Computed values

The 121Sb Mössbauer resonance in Cs2InSb in Amm2, orthorhombic was studied in r²SCAN+rVV10, where its Sb Mössbauer isomer shift with respect to InSb equals 0.15 mm/s, its nuclear quadrupole coupling constant of antimony equals -2.46 mm/s, its Vzz(Sb) equals 5.60 ×10²¹ V/m² and its asymmetry parameter of the electric field gradient at Sb equals 0.62. Within r2SCAN, Ba7H12At2 in P-6 is found to have an E above hull of 11 meV per atom, a D_calc of 5.09 g/cm^3 and a spin-orbit-corrected formation energy per atom of -0.804 eV per atom. Within r2SCAN, CoGaGe in F-43m, cubic is found to have an ε″ (interband, 0.5 eV) of 46, an ε″ (interband, 0.75 eV) of 17, an ε″ (interband, 1 eV) of 9.6, an ε″ (interband, 1.25 eV) of 16, an ε″ (interband, 1.5 eV) of 16 and an ε″ (interband, 2 eV) of 12. ZnNpO4 in Cmmm was studied in r²SCAN shifted to the HSE06 gap, where its refractive index na at 589 nm equals 2.37, its RI at 589 nm (along b) equals 2.10 and its refractive index at 589 nm for light polarized along c equals 2.42. ScAu5Zn6 in Immm, orthorhombic was studied in r2SCAN, where its ħω_p equals 4.68 eV, its Fermi velocity vF (rms) equals 6.98 ×10⁵ m/s, its bulk resistivity × electron mean free path equals 17.0 ×10⁻¹⁶ Ω m², its lowest plasma frequency ωp equals 4.15 eV, its Drude plasma energy (maximum over directions) equals 5.25 eV and its product of resistivity and electron mean free path along the most favourable axis equals 14.8 ×10⁻¹⁶ Ω m². Within r2SCAN, Zr3PdPt2Ga2Al in Amm2, orthorhombic is found to have a density of states at the Fermi energy of 0.23 per eV per atom. Within r²SCAN+U, FeP2O7 in C2/m, monoclinic is found to have an effective mass of electrons along the crystallographic b axis of 18 m_0. Within r2SCAN, TiPd8Al2 in Immm is found to have an ε″ (interband, 3 eV) of 15 and an ε″ (interband, 5 eV) of 5.4.